Computed values

Si2GeO6 [C2]; MACE-MPA-0 (machine-learned potential); energy of mixing from GeO2 and SiO2 in the P3121 structure: 8.072 meV/atom